First-principles data

crystal  case  method  remark  result
bare CoSi2(111), ending in a Si-Co-Si trilayer  surface Co atom (bonded to 7 Si, and to O of the adsorbate; 0.5 Å below the adsorbate-free surface's top heavy atom; one of 2 alike) beside intact adsorbed O3, coverage 0.91 per nm²  r2SCAN on r2SCAN+rVV10 geometries  at best metastable, as a reacted form is lower  Q_Bader of Co (ground state) -0.65 e; Q_Bader of Co (final state, incl. core-hole charge) -0.44 e
bare Co(0001)  surface Co atom (bonded to 9 Co, and to C of the adsorbate; 0.1 Å above the adsorbate-free surface's top heavy atom; one of 3 alike) beside reacted GaEt3 (split into C4H10Ga (on Co) and C2H5 (on Co)), coverage 1.19 per nm²  r2SCAN on r2SCAN+rVV10 geometries  other products may be lower  Q_Bader of Co (ground state) 0.11 e; Q_Bader of Co (final state, incl. core-hole charge) -0.01 e; Co atomic spin moment (ground state) 1.80 μB; Co local magnetic moment (spin part, with core hole) 0.48 μB